Calculated properties

According to HSE06@PBE, tetragonal zirconia (+2.4% (001) biaxial strain) has a calculated band gap of 5.58 eV. Measurements on unstrained ZrO2 (tetragonal, P42/nmc) find a band gap of 5.8 eV.